Calculated properties

[GGA-PBE] CeSi (space group Pnma): d_max from Ce to its first coordination shell = 3.208 Å